At the DFT (r2SCAN) level, Si on Al's site in wurtzite AlN (P63mc) (charge -1) shows an average Bader charge of 3 N atoms 3.2 Å from the defect center of -2.40 e, a Bader charge on a single Al atom at 3.5 Å from the defect centre of 2.39 e, an average Bader charge of 2 Al atoms 3.6 Å from the defect center of 2.40 e and a Bader charge on a single Al atom at 4.8 Å from the defect centre of 2.40 e.
According to r2SCAN on r2SCAN+rVV10 geometries, an N atom (bonded to 2 C and Ti; one of 2 alike) of intact adsorbed Ti(NMe2)4 on clean NiAl(110) (surface coverage 1.08 nm⁻²) (remark: the hole is probably overscreened in this small cell) has a Q_Bader of N (final state, incl. core-hole charge) of -1.17 e and a Bader electrons gained by the adsorbate upon core-hole creation (overestimates the charge transfer) of 0.76.
According to r2SCAN on r2SCAN+rVV10 geometries, an N atom (in C7H11HfN; bonded to 2 C and Hf; accepting an H bond from O) of the adsorbed product of the step O-H* + O-Hf(C5H5)(NMe2)2* → (O)2Hf(C5H5)(NMe2)* + HNMe2 (earlier: HfCp(NMe2)3 binds at O-H and loses NMe2 as HNMe2) on amorphous SiO2 with 4.1 OH groups/nm² (surface coverage 0.69 nm⁻²) (remark: one small patch, and a learned potential made the glass; the surface is metastable, as it has a lower form; the product may have lower forms) has an initial-state Bader charge of N (no core hole) of -1.28 e, a Q_Bader of N (final state, incl. core-hole charge) of -1.20 e and a Bader electrons gained by the adsorbate upon core-hole creation (overestimates the charge transfer) of 0.17.
According to r2SCAN on r2SCAN+rVV10 geometries, an N atom (bonded to 2 H and N; donating an H bond to N) of intact adsorbed N2H4 on a-Si3N4 with 4.3 NH2 sites and 4.3 NH sites per nm² of surface (surface coverage 0.86 nm⁻²) (remark: one small patch, and a learned potential made the glass; the surface is metastable, as it has a lower form) has an initial-state Bader charge of N (no core hole) of -0.83 e, a Q_Bader of N (final state, incl. core-hole charge) of -0.89 e and a Bader electrons gained by the adsorbate upon core-hole creation (overestimates the charge transfer) of 0.21.
According to r2SCAN on r2SCAN+rVV10 geometries, an N atom (in C4H12N2Si; bonded to 2 C and Si) of reacted SiH2(NMe2)2 (split into C4H13N2Si (on Ru) and H (on Ru)) on bare Ru(0001) (coverage 0.99 per nm²) (remark: other products may be lower) has an initial-state Bader charge of N (no core hole) of -1.52 e, a Q_Bader of N (final state, incl. core-hole charge) of -1.32 e and a Bader electrons gained by the adsorbate upon core-hole creation (overestimates the charge transfer) of 0.68.
At the r2SCAN on r2SCAN+rVV10 geometries level, an N atom (bonded to 2 H and C, and to Mo of the surface) of intact adsorbed aniline on bare Mo(110) slab (surface coverage 0.89 nm⁻²) shows an initial-state Bader charge of N (no core hole) of -1.26 e, a Q_Bader of N (final state, incl. core-hole charge) of -1.29 e and a Bader electrons gained by the adsorbate upon core-hole creation (overestimates the charge transfer) of 0.66.
According to r2SCAN on r2SCAN+rVV10 geometries, an N atom (bonded to 2 C and Hf; one of 2 alike) of intact adsorbed HfCp(NMe2)3 on amorphous InGaZnO4 with 6.9 OH groups/nm² (surface coverage 0.86 nm⁻²) (remark: one small patch, and a learned potential made the glass; the surface is metastable, as it has a lower form) has an initial-state Bader charge of N (no core hole) of -1.27 e, a Q_Bader of N (final state, incl. core-hole charge) of -1.19 e, a Bader electrons gained by the adsorbate upon core-hole creation (overestimates the charge transfer) of 0.15 and a max–min spread in initial-state N 1s chemical shifts among like atoms of 0.14 eV.
According to DFT (r2SCAN), an N atom (bonded to 5 Ti at 2.06 to 2.15 Å; in the electrode's outer plane) in a stack of MIM structure with a monoclinic ZrO2(010) dielectric and TiN(001) electrodes (remark: one small model of the interface; the stack has a lower, rebuilt form; the stack's own moments are left out) has a ground-state atoms-in-molecules (AIM) charge on N of -1.71 e.
At the r2SCAN on r2SCAN+rVV10 geometries level, an N atom (bonded to 2 C and Si, and to Rh of the surface; one of 2 alike) of intact adsorbed SiH(NMe2)3 on bare Rh(111) slab (surface coverage 1.01 nm⁻²) (remark: partly dissociated, with a bond stretched by over 18%; at best metastable, as a reacted form is lower) shows an initial-state Bader charge of N (no core hole) of -1.24 e, a Q_Bader of N (final state, incl. core-hole charge) of -1.21 e and a Bader electrons gained by the adsorbate upon core-hole creation (overestimates the charge transfer) of 0.73.
According to DFT (r2SCAN), a C atom occupying a N lattice site in sinoite (Si2N2O) (charge +1, atom: N with 3 Si at 1.72 to 1.76 Å, 2.8 Å from the defect) has a ground-state partial charge on nitrogen from Bader analysis of -2.22 e and a change in N Bader charge relative to the perfect crystal of 0.09 e.
At the DFT (r2SCAN) level, a N–N defect pair (N_i–N_i) in baddeleyite-type HfO2 (charge 0, atom: N with 1 N at 1.14 Å and 3 Hf at 2.26 to 2.88 Å, part of the defect) shows a ground-state partial charge on nitrogen from Bader analysis of -0.18 e.
According to r2SCAN on r2SCAN+rVV10 geometries, a surface N atom (bonded to H and 3 Ga; level with the adsorbate-free surface's top heavy atom) beside reacted acetic acid (split into C2H3O2 (on Ga) and H (on N)) on bare GaN(10-10) (coverage 1.01 per nm²) (remark: other products may be lower) has an initial-state Bader charge of N (no core hole) of -1.50 e and a Q_Bader of N (final state, incl. core-hole charge) of -1.32 e.
At the r2SCAN on r2SCAN+rVV10 geometries level, an N atom (bonded to 2 C and Ti, and to Ir of the surface; one of 3 alike) of intact adsorbed Ti(NMe2)4 on bare Ir(111) (coverage 0.98 per nm²) shows an initial-state Bader charge of N (no core hole) of -1.15 e, a Q_Bader of N (final state, incl. core-hole charge) of -1.16 e, a Bader electrons gained by the adsorbate upon core-hole creation (overestimates the charge transfer) of 0.70 and a max–min spread in initial-state N 1s chemical shifts among like atoms of 0.05 eV.
According to r2SCAN on r2SCAN+rVV10 geometries, an N atom (in C2H6N; bonded to 2 C, and to 2 W of the surface) of reacted Ta(NMe2)5 (split into C8H24N4Ta (on W) and C2H6N (on W)) on bare W(110) slab (surface coverage 0.88 nm⁻²) (remark: other products may be lower) has an initial-state Bader charge of N (no core hole) of -1.27 e, a Q_Bader of N (final state, incl. core-hole charge) of -1.21 e and a Bader electrons gained by the adsorbate upon core-hole creation (overestimates the charge transfer) of 0.60.
At the r2SCAN on r2SCAN+rVV10 geometries level, an N atom (bonded to H, C and N) of gaseous 1,2,4-triazole (molecule in isolation) shows an initial-state Bader charge of N (no core hole) of -0.89 e and a Q_Bader of N (final state, incl. core-hole charge) of -0.96 e.
According to r2SCAN (VASP), N on Si's site at the double Shockley stacking fault (6,2) on (0001) in SiC (P63mc) (4H polytype, Zhdanov numbers counted towards the Si face, charge +1) has a Q_Bader(N), site nearest the fault plane of -0.6 e, a d_min(N–C) at the site closest to the fault plane of 1.681 angstrom, a distance of the N atom from its nominal position when occupying the site nearest the fault plane of 0.00 angstrom, a QTAIM charge of N at a site remote from the fault of -0.6 e, a d_min(N–C) far from the fault of 1.680 angstrom and an off-site shift Δr(N) at a site remote from the fault of 0.00 angstrom.